Simulation summary

1. Ba3GaN3 (space group P63/m): HSE theoretical band gap 1.18 eV
2. ScSbO3 (space group R3m): HSE theoretical band gap 4.72 eV